{"formula": "TaN (tantalum nitride)", "sg": "No. 225", "case": "free-standing wire, 0.59 nm across and running along [110],, 8 atoms per unit cell, composition Ta4N4", "xc": "PBEsol on rescaled r²SCAN geometries", "maximum atomic magnetic moment [Bohr magnetons]": 0.29, "minimum atomic magnetic moment m_min (negative when opposite to the largest moment) [Bohr magnetons]": -0.29, "summed site magnetic moments Σm_i per 8-atom cell [Bohr magnetons]": 0.00}
{"formula": "HfSi2", "sg": "Cmcm", "case": "free-standing 0.41 nm diameter [001] nanowire, 3 atoms per repeat, as HfSi2", "xc": "PBEsol on rescaled r²SCAN geometries", "remark": "functionals differ widely on its moments", "maximum atomic magnetic moment [Bohr magnetons]": 0.00}